When Cu2 La1 Zn2 [Fmmm, #69] is calculated with HSE06 (remark: doubtful: this method may have relaxed the cell to another structure than the given one), the density of states within about 0.4 eV of the Fermi energy is 0.524 states/eV per atom.

When ordered Sn0.5Ge1.5C [Cm, #8] (pressurized to 4 GPa) is calculated with HSE06, the calculated energy gap is 0.00 eV.